Computed values

Q: What does BLYP give for orthorhombic Ru2Pt [Immm] (remark: doubtful: it includes the strain energy of another functional's geometry)?
A: The formation energy is 0.1 eV atom⁻¹.

Q: What does DFT (LDA) give for a 2D form of tetragonal Fe2SSe [P4mm] (number of layers: 1) (remark: doubtful: it includes the strain energy of another functional's geometry)?
A: The formation energy is -0.5 eV atom⁻¹.